First-principles data

| compound | case | theory | remark | ¹⁷O quadrupolar coupling constant C_Q [MHz] | asymmetry parameter η of the electric field gradient tensor |
|---|---|---|---|---|---|
| a-GaZnO (Ga:Zn = 5:1) | O atom (bonded to 3 Ga; 3.54 Å from the defect) at interstitial H (charge +1; as a hydroxyl; nearest metals Ga at 2.5 Å, Ga at 2.6 Å, Ga at 3.1 Å, Ga at 3.4 Å and Ga at 3.5 Å) | DFT-r2SCAN | such values missed their lab check; a learned potential made the glass | 5.74 | 0.06 |